Compound; Symmetry; System; Functional; Ionization potential [eV]
AlP (aluminum phosphide); Iba2; (100) facet; DFT-r2SCAN; 6.00